First-principles data

1. AlH3F* → AlH2F* + H* step on Al-terminated D0₂₃-ZrAl3(110): rev-vdW-DF2 (remark: this method missed its lab check; the saddle is mainly another motion than the bond's breaking) activation energy from the adsorbed reactant 0.09 eV
2. copper diffusion along the CSL heterointerface of Rh(111) and O-terminated low-quartz SiO2(0001), near-coincidence 13:4 cell, rotated through 13.9°, SiO2 layer under -1.5% and -1.5% in-plane strain: RPBE (remark: the same calculation in r2SCAN missed its lab check; an idealized interface) migration energy of the substitutional copper–rhodium vacancy complex along [-101] 1.96 eV, migration energy of the substitutional copper–rhodium vacancy complex along [1-21] 1.96 eV, migration activation energy E_m of interstitial(cy) Cu parallel to [-101] 1.00 eV, migration activation energy E_m of interstitial(cy) Cu parallel to [1-21] 1.00 eV